Computed values

Task: estimate the rev-vdW-DF2 result for an ordered monolayer of the aminosilane C14H16F17NSi (O-H* + R-SiMe2(NMe2) → O-SiMe2R* + HNMe2, R = 1H,1H,2H,2H-perfluorodecyl) on OH-terminated 4H-SiC(0001), one OH per outermost Si atom (3.05 × 10¹⁴ molecules/cm², 1 per cell) (remark: on the hexagonally stacked one of this polytype's two terraces; the reference surface relaxed to a lower form).
Answer: number of gauche bonds in the tails 0 per cell, mean number of bonds to the surface 1 per molecule and bond length from the molecule's Si to the surface's O 1.68 Å

Q: What does rev-vdW-DF2 give for an ordered monolayer of the thiol C8H18S (R-SH → RS* + H*, R = octyl, H* on a surface anion) on bare tetragonal SrTiO3(001), TiO2-ended (3.3 × 10¹⁴ molecules/cm², 1 per cell)?
A: The number of gauche bonds in the tails is 0 per cell, the mean number of bonds to the surface is 1 per molecule and the bond length from the molecule's S to the surface's Ti is 2.33 Å.

Task: estimate the rev-vdW-DF2 result for an ordered monolayer of the amine C8H19N (R-NH2 → RNH2*, R = octyl) on unmodified nickel (111) (4.81 × 10¹⁴ molecules/cm², 1 per cell).
Answer: number of gauche bonds in the tails 0 per cell, mean number of bonds to the surface 1 per molecule and bond length from the molecule's N to the surface's Ni 2.04 Å

Task: estimate the rev-vdW-DF2 result for an ordered monolayer of the amine C10H6F17N (R-NH2 → RNH2*, R = 1H,1H,2H,2H-perfluorodecyl) on pristine (110) surface of rutile GeO2 (3.74 × 10¹⁴ molecules/cm², 2 per cell) (remark: sensitive to the slab's thickness).
Answer: number of gauche bonds in the tails 1 per cell, mean number of bonds to the surface 1 per molecule and mean bond length from the molecule's N to the surface's Ge 2.17 Å